Formula & Space group & System & Method & Remark & Result \\
\hline
monoclinic hafnium(IV) oxide & P2$_1$/c & Ti$_{Hf}$-F$_{O}$, lowest-energy configuration for each charge state & r²SCAN & the supercell may bias an open shell's anisotropy; not checked against measurements & dE_f/dε for biaxial strain in the (001) plane, tension positive, q = 0 38 meV/%; ∂E$_{form}$/∂ε for [100] uniaxial loading with free lateral relaxation, tensile strain positive, charge 0 -2 meV/% \\
α-quartz silicon(IV) oxide & - & point defect Re$_{Si}$, lowest-energy configuration for each charge state & HSE & the supercell may bias an open shell's anisotropy; not checked against measurements & rate of change of the formation energy with equibiaxial tensile strain in (001), charge +1, Fermi level at the top of the valence band -12 meV/%; dE_f/dε for uniaxial stress ∥ [100] (ε > 0 in tension, q = +1, E$_F$ = E$_{VBM}$, min. over orientations) -14 meV/%; upper limit over orientations of the formation energy vs. tensile strain slope, uniaxial stress along [100], charge +1, Fermi energy at the valence band edge 9 meV/% \\